Computed values

Formula & Symmetry & Case & Theory & Remark & Result \\
\hline
rhombohedral Sb & - & +3.6% biaxial strain in the (0001) plane & PBEsol+D3(BJ) & doubtful & electronic density of states near the Fermi level (within about 0.2 eV) 0.218 states/eV per atom \\
Sr2MoCrO6 & P4/mmm & +1% biaxial strain in the (001) plane & PBE & not the ground state & electronic density of states near the Fermi level (within about 0.2 eV) 0.333 states/eV per atom; spin polarization P close to the Fermi level 19.51 %; largest local magnetic moment (spin contribution) 2.265 Bohr magnetons \\
1T-TaS2 & P-3m1 & - & r2SCAN & - & electronic density of states near the Fermi level (within about 0.2 eV) 0.447 states/eV per atom; Fermi velocity averaged over the Fermi surface 5.809 10⁵ m/s \\
Zr₄WC₅ & R-3m, no. 166 & +3% uniaxial strain along [0001] & PBEsol & - & electronic density of states near the Fermi level (within about 0.2 eV) 0.225 states/eV per atom; E(ε) − E(0) 13.13 meV per atom; axial stress under uniaxial loading (tensile positive) 11.94 GPa \\
CoNiGeSi & P21 & +1% biaxial strain in the (001) plane & PBE & - & electronic density of states near the Fermi level (within about 0.2 eV) 0.492 states/eV per atom; E(ε) − E(0) 1.653 meV per atom; mean in-plane stress (negative in compression) 2.193 GPa \\
Ga₂S₂Te & I4/mmm, no. 139 & - & r2SCAN & - & electronic density of states near the Fermi level (within about 0.2 eV) 0.643 states/eV per atom \\
Cu2GePBi & P4mm & - & revPBE & - & electronic density of states near the Fermi level (within about 0.2 eV) 0.335 states/eV per atom \\
Fe₂AsCl & - & ultrathin sheet, -1.6% uniaxial strain along a shortest lattice vector & PBE & - & electronic density of states near the Fermi level (within about 0.2 eV) 0.464 states/eV per atom; spin polarization P close to the Fermi level 34.42 %; largest local magnetic moment (spin contribution) 2.334 Bohr magnetons \\